Task: estimate the DFT (r2SCAN) result for the 14 O atoms (those within 4 Å of the defect) at an O vacancy holding one H (charge -1; as H on metal; the missing O was bonded to 1 In and 2 Zn; nearest metals Zn at 1.2 Å, In at 1.9 Å, Zn at 2.1 Å, Ga at 3.1 Å and Zn at 3.7 Å) in underdense amorphous InGaZnO4 of density 5.53 g/cm³ (remark: not checked against measurements; a learned potential made the glass; metals trap two of the electrons, and in HSE06 such forms are almost never as stable as charge +1; includes a lasting rearrangement of the glass; without the cell's charged background, about 0.2 eV higher per unit of positive charge).
Answer: mean initial-state ΔEB(O 1s) relative to the same atoms with no defect -0.09 eV

Q: What does HSE06 on r2SCAN+rVV10 geometries give for the (11-20)-plane 180° domain wall of wz-Zn0.750Cd0.250O ({11-20} inversion domain boundary, 240 sites, one random draw of the alloy disorder) (remark: not checked against measurements)?
A: The domain wall formation energy per unit area is 148 mJ/m² and the mean domain-wall motion barrier (rigid planar wall, one step) is 118 mJ/m².

Task: estimate the scalar-relativistic CCSD(T) result for an isolated pair of neutral In and Bi atoms (lowest electronic state found, classical scattering by the repulsive part of the potential, by centre-of-mass energy) (remark: not checked against measurements).
Answer: transport cross section at 100 eV 5.89 Å² and transport cross section at 300 eV 3.94 Å²

Task: estimate the HISS result for a single N-for-O substitution in an amorphous oxide with cation composition In:Ga:Zn = 1:2:1 (in place of an O atom that had three Ga nearest neighbors at 1.82, 1.85 and 2.09 Å) (remark: a learned potential made the glass; not checked against measurements, and a related check on crystals missed; a single hole may be bound too weakly; one site in one model; includes a lasting rearrangement of the glass).
Answer: effective correlation energy U_eff -0.44 eV

Task: estimate the optB88-vdW//rev-vdW-DF2 result for a (111)-oriented orthorhombic Rh2Si surface [No. 62] (outer planes as cut: Rh/Rh/Rh/Rh at depths of 0.0/0.2/0.4/0.5 Å, axes: 5.5 × 3.9 × 7.4 Å) (remark: not checked against measurements).
Answer: surface formation energy (at mid-range chemical potentials) 2.7 J/m2

Q: What does PW6B95-D3(BJ)//ωB97X-D3(BJ) give for the gas-phase reaction CH3C(O)OH + Si(OCH3)(OSiH3)3 → Si(OH)(OSiH3)3 + CH3OC(CH3)O (second reactant: a molecular model of a methoxy group; surface modeled: silica) (remark: not checked against measurements)?
A: The H(TS) − H(separated reactants) at 298 K on the singlet (S = 0) surface is 235.4 kJ mol⁻¹.

Task: estimate the r2SCAN + Landauer transport result for the Σ17 (223)[1-10] symmetric tilt grain boundary in bcc Nb (remark: this method missed its lab check; may not be converged).
Answer: AR 0.528 fΩ m², average electron reflection coefficient 49.8 % and Landauer conductance per unit area 0.9423 ×10¹⁵ S/m²

Task: estimate the transition-state theory on HSE06-D3(BJ)//r2SCAN+rVV10 result for the reaction C3H9OSi* + H2O → C3H10OSi + OH* at a full inhibitor layer of (dimethylamino)trimethylsilane (bound by SiMe3(NMe2) + H* → SiC3H9* + C2H7N; 2.5 per nm²) on amorphous HfO2 surface bearing 6.7 OH groups per nm² (1.19 nm² supercell, gas pressure 10 Pa) (remark: r2SCAN+rVV10 missed its lab check on layers' densities and losses; one patch of a glass that a learned potential made).
Answer: Arrhenius activation energy for reaction from the adsorbed state (250 °C) 0.97 eV, base-10 logarithm of the unimolecular rate constant from the adsorbed state in s⁻¹ at 250 °C 3.1, log10 of the backward rate constant (s⁻¹) at 250 °C 8.8, Ea,des of the gaseous product at 250 °C (Arrhenius) 0.64 eV, log10 of the desorption rate constant of the gaseous product in s⁻¹ at 250 °C 11.0 and log10 of the reactive sticking coefficient at 250 °C -6.0

Q: What does DFT (LDA) give for (Ba, H) co-doped anatase TiO2 (1 Ba_Ti + 2 H_i in 8 f.u.) (stress-free P1 structure, lowest-energy arrangement identified, parent anatase axes, a ≤ b) (remark: the same calculation in r2SCAN+rVV10 missed its lab check)?
A: The a-axis soft-mode frequency is 255 cm^-1, the soft-mode frequency (E ∥ b) is 251 cm^-1, the soft-mode frequency (E ∥ c) is 275 cm^-1, the relative weight of the soft mode in the phonon part of the permittivity (E ∥ a) is 0.36, the relative contribution of the soft mode to the lattice dielectric constant along b is 0.44 and the proportion of the ionic dielectric response along c arising from the soft phonon is 0.13.

Task: estimate the r2SCAN ΔSCF on r2SCAN+rVV10 geometries result for a C atom (bonded to H and 2 C; one of 3 alike) of intact adsorbed pyridine on clean CoSi2(111) surface with Si–Co–Si trilayer termination (surface coverage 0.91 nm⁻²) (remark: not checked against measurements).
Answer: core-level C 1s binding-energy shift (relative to C bonded to H and 2 C in gaseous pyridine, 1.39 and 1.39 Å from its heavy neighbours, after adding the adsorbate-free surface's work function) -0.40 eV, initial-state part of the C 1s shift (relative to C bonded to H and 2 C in gaseous pyridine, 1.39 and 1.39 Å from its heavy neighbours, after adding the adsorbate-free surface's work function) 2.16 eV and final-state (screening) part of the C 1s shift (relative to C bonded to H and 2 C in gaseous pyridine, 1.39 and 1.39 Å from its heavy neighbours, after adding the adsorbate-free surface's work function) -2.56 eV

Q: What does ωB97X-D3(BJ) give for gaseous Re(OMe)⁺ (sextet, cation of: methoxorhenium)?
A: The d(Re–O) is 1.819 Å.

Task: estimate the PBE0-D3(BJ)//ωB97X-D3(BJ) result for dissociative electron capture by gaseous RuF6 to give RuF5⁻ and atomic fluorine (remark: not checked against measurements; a ground state's spin is unsure).
Answer: reaction threshold energy from thermochemistry at 0 K -2.86 eV